{"compound": "V_O–H complex near the o-HfO₂(100)/a-SiO₂ interface", "system": "0.3 Å into the orthorhombic HfO2 from interface 1", "method": "hybrid DFT (HSE06)", "remark": "one site in one model; shallow levels aren't counted; the passivant doesn't stay bonded at the defect; includes a wider rearrangement of the stack; its depth differs with its charge", "q_stable at E_F = E_VBM of orthorhombic HfO₂ [e]": 3, "most stable charge state for E_F at the conduction band minimum of orthorhombic HfO₂ [e]": -1}